Within r2SCAN+U, the point defect Va_{Si}⁰ in BCa₆H₃Mn₈Na₂O₄₅Si₁₅ (P1) (at the Si-rich extreme) is found to have a formation energy of 0.87 eV.